{"formula": "amorphous HfO2 with 6.7×10¹⁴ OH/cm²", "case": "inhibitor layer of pyrrole (bound by pyrrole + OH* → C4H4N* + H2O), 1.19 nm² cell", "xc": "optB88-vdW//r²SCAN+rVV10", "remark": "r2SCAN+rVV10 missed its lab check on layers' densities and losses; one patch of a glass that a learned potential made; the full layer is unfavourable at 200 °C and 100 Pa", "saturated surface coverage, with filling stopped when sites run out or the energy gain per further molecule is more than 0.5 eV below that of the first [molecules per nm²]": 3.3}
{"formula": "Nb", "sg": "Im-3m", "case": "Ru migration by the vacancy mechanism, on Nb's site, paired with a vacancy of Nb", "xc": "r2SCAN", "remark": "this method missed its lab check on differences between solutes", "activation energy of diffusion with equilibrium vacancies [eV]": 4.34, "activation energy for diffusion with a frozen-in vacancy concentration [eV]": 1.55}